DFT results

| Crystal | Case | Functional | Remark | Result |
|---|---|---|---|---|
| a-In–Ga–Zn–O with cation ratio In:Ga:Zn = 2:1:1 | Zn atom (bonded to 4 O at 1.89 to 2.16 Å), defect-free, melt-quenched sample 2 | LAK on r²SCAN geometries | such values missed their lab check; a learned potential made the glass | nuclear quadrupole coupling constant C_Q of ⁶⁷Zn 32.1 MHz |
| a-In–Ga–Zn–O with cation ratio In:Ga:Zn = 2:3:1 | Zn atom (bonded to 5 O at 1.97 to 2.28 Å), defect-free, melt-quenched sample 1 | LAK on r²SCAN geometries | such values missed their lab check; a learned potential made the glass; the sign means little, as η is near 1 | nuclear quadrupole coupling constant C_Q of ⁶⁷Zn -17.0 MHz |
| amorphous InGaZnO4 quenched at 270 K/ps | Zn atom (bonded to 5 O; 2.17 Å from the defect) at an O vacancy (charge +2; the missing O was bonded to 3 In and 1 Zn; nearest metals In at 1.8 Å, Zn at 2.2 Å, In at 2.4 Å, In at 2.6 Å and Zn at 3.3 Å) | r2SCAN meta-GGA | such values missed their lab check; a learned potential made the glass; includes a lasting rearrangement of the glass | nuclear quadrupole coupling constant C_Q of ⁶⁷Zn 18.9 MHz; quadrupolar asymmetry 0.51 |
| a-In–Ga–Zn–O with cation ratio In:Ga:Zn = 3:1:2 | Zn atom (bonded to 5 O at 2.04 to 2.22 Å), defect-free, melt-quenched sample 6 | LAK on r²SCAN geometries | such values missed their lab check; a learned potential made the glass | nuclear quadrupole coupling constant C_Q of ⁶⁷Zn -6.9 MHz |
| a-In–Ga–Zn–O with cation ratio In:Ga:Zn = 1:1:4 | Zn atom (bonded to 4 O; 3.84 Å from the defect) at an O vacancy (charge 0; the missing O was bonded to 1 In, 1 Ga and 1 Zn; nearest metals In at 1.9 Å, Zn at 2.0 Å, Ga at 2.0 Å, Zn at 3.2 Å and Zn at 3.3 Å) | r2SCAN meta-GGA | such values missed their lab check; a learned potential made the glass; it may ionize in a larger cell | nuclear quadrupole coupling constant C_Q of ⁶⁷Zn -29.2 MHz; quadrupolar asymmetry 0.49 |
| amorphous gallium-zinc oxide (1:5 Ga:Zn) | Zn atom (bonded to 4 O at 1.88 to 2.23 Å), defect-free, melt-quenched sample 2 | r²SCAN with semicore states | such values missed their lab check; a learned potential made the glass | nuclear quadrupole coupling constant C_Q of ⁶⁷Zn -31.5 MHz |
| a-In–Ga–Zn–O with cation ratio In:Ga:Zn = 5:1:6 | Zn atom (bonded to 4 O at 1.90 to 2.04 Å) (the higher in coupling of 2 such), defect-free, melt-quenched sample 4 | LAK on r²SCAN geometries | such values missed their lab check; a learned potential made the glass | nuclear quadrupole coupling constant C_Q of ⁶⁷Zn 23.5 MHz |
| amorphous indium-zinc oxide (1:3 In:Zn) | Zn atom (bonded to 5 O at 2.00 to 2.16 Å), defect-free, melt-quenched sample 2 | r²SCAN with semicore states | such values missed their lab check; a learned potential made the glass | nuclear quadrupole coupling constant C_Q of ⁶⁷Zn 19.3 MHz |